Simulation summary

We ran N12 on Tl4SbAsBi2 (I-4) and found that its energy of formation is 0.23 eV/atom.